Computed values

Zr10AlGaSn6 (space group P-31m); rVV10; near-Fermi-level density of states (DOS, window half-width ≈ 0.4 eV) 0.620 states/eV per atom
FeB-type TiSi (space group Pnma), (100) surface, 13.1 Å film; revPBE; near-Fermi-level density of states (DOS, window half-width ≈ 0.2 eV) 0.541 states/eV per atom
WC-type niobium(III) nitride (space group P-6m2), neutral Nb-site vacancy, 36-site supercell, μ_Nb at the Nb-rich limit; GGA-PBE; ΔE_f 3.38 eV
tetragonal YSc3InN5 (space group I4mm), (110) surface plane, film 4.6 angstroms in thickness; HSE06+D3(BJ); calculated lowest direct band-gap energy E_dir 1.856 eV
orthorhombic barium monosilicide (BaSi) (space group Cmcm), (100) surface plane, film 7.4 angstroms in thickness; r2SCAN+D3(BJ); near-Fermi-level density of states (DOS, window half-width ≈ 0.2 eV) 0.749 states/eV per atom
In3PSb2 (space group P3m1); SevenNet-l3i5 (machine-learned potential); Hill shear modulus 16.15 GPa; Hill Young's modulus E_H 42.92 GPa; C11 64.20 GPa; C12 31.37 GPa; C13 28.01 GPa; C33 73.89 GPa
tetragonal CsK3I2Br2 (space group I4/mmm); GGA-PBE; C44 3.57 GPa; highest zone-center phonon frequency of the computed cell 110.4 1/cm; Poisson's ratio (Hill) 0.281; polycrystalline longitudinal sound velocity 2.471 km s⁻¹; transverse acoustic velocity v_T in polycrystalline form 1.364 km s⁻¹; Debye temperature (elastic) 125.6 K
aluminum monophosphide (AlP), (110) slab, roughly 8 Å in thickness, outermost P sites occupied by As; GGA-PBE; mean nearest-neighbor separation 2.374 Å; separation of the outermost nuclei along the surface normal 6.536 Å; distance from a substituted site to the nearest host atom in the film 2.415 Å